Calculated properties

compound; space group; method; mean distance d_avg of the 8 nearest atoms from the Ni site [Å]
AuNi3Sn4; P2/m; DFT (PBEsol); 2.605
Co3NiTe4; P2/m; DFT (PBE); 2.658